First-principles data

Ta2WMo2Si3 (C2/c), Ti-for-Ta substitution, 1 out of 8 by PBEsol -> substitution energy -0.52 eV
gamma-Ti3O5 (C2/c), B substituting for O (site 1 of 3), 1 in 20 by r2SCAN -> substitution energy 6.51 eV
Sr2Rh5Zn5 (Pmmm), Eu-for-Sr substitution (next to 12 Rh and 6 Zn), 1 out of 4 by r2SCAN -> substitution energy -0.36 eV
FePt3 (P4/mmm), Ni-for-Fe substitution, 1 out of 8 by HSE06 -> substitution energy 0.83 eV
TlSe-type InGaTe2 (I4/mcm), Sn substituting for In, 1 in 8 by BLYP (remark: doubtful: it includes the strain energy of another functional's geometry) -> substitution energy 0.99 eV
Ni2As (Fm-3m), Fe-for-Ni substitution, 1 out of 16 by r2SCAN -> substitution energy 0.38 eV
LaRhSn2 (C2/m), Sr-for-La substitution (14-fold site), 1 out of 8 by vdW-DF-cx (remark: doubtful: it includes the strain energy of another functional's geometry) -> substitution energy 0.38 eV
Ag3NbS4 (P-43m), Cd-for-Ag substitution, 1 out of 12 by LDA (remark: doubtful: it includes the strain energy of another functional's geometry) -> substitution energy 0.57 eV
RuAl2 (I4/mmm), Sb-for-Ru substitution, 1 out of 9 by WC (remark: doubtful: it includes the strain energy of another functional's geometry) -> substitution energy 5.01 eV
HfTa5N6 (P-3m1), P-for-N substitution (site 3 of 3), 1 out of 24 by r2SCAN -> substitution energy 2.30 eV
ZrS3 (P21/m), Te substituting for Zr, 1 in 8 by HSE06+D3(BJ) -> substitution energy 6.68 eV
CrAuSe4 (P2/m), Mo-for-Cr substitution, 1 out of 4 by HSE06 (remark: doubtful: it includes the strain energy of another functional's geometry) -> substitution energy 1.02 eV
RuN2 (Pnnm), Cd-for-Ru substitution, 1 out of 8 by r2SCAN -> substitution energy 1.37 eV
KBiSeTe (R3m), Sb-for-Se substitution, 1 out of 7 by HSE06 -> substitution energy 2.38 eV
TaRuPd2 (P4/mmm), Zr-for-Ta substitution, 1 out of 8 by MACE-MPA-0 (machine-learned potential) -> substitution energy -0.63 eV
Pt6AgSn (P4/mmm), Li-for-Ag substitution, 1 out of 4 by PET-MAD-S 1.6 (machine-learned potential) -> substitution energy -1.52 eV